Simulation summary

With r2SCAN meta-GGA, we obtain for Pd2Pt5Al (Pbam) a resistivity times mean free path along worst axis of 16.4 ×10⁻¹⁶ Ω m². Calculations on Ba3Pt4In7 (C2/m) with r2SCAN meta-GGA yield a states at the Fermi level per eV per atom of its element (Ba 5d) of 0.41, a states at the Fermi level per eV per atom of its element (Pt 5d) of 0.20, a states at the Fermi level per eV per atom of its element (In 5s) of 0.055 and a states at the Fermi level per eV per atom of its element (In 5p) of 0.41.